Simulation summary

Compound & Symmetry & Case & Theory & Result \\
\hline
Co6TiSiGe5 & P6mm & +1.5% uniaxial strain along [0001], other dimensions held & PBEsol & mean nearest-neighbour distance 2.431 angstrom; shortest Co–neighbor distance in the first coordination shell 2.393 angstrom; maximum distance from Co to its first-shell neighbors 2.560 angstrom \\
Al$_{12}$Sb$_{3}$PAs$_{8}$ & #8 & +1.5% biaxial strain in the (001) plane, other dimensions held & PBE & mean nearest-neighbour distance 2.512 angstrom; shortest P–neighbor distance in the first coordination shell 2.425 angstrom; maximum distance from P to its first-shell neighbors 2.478 angstrom \\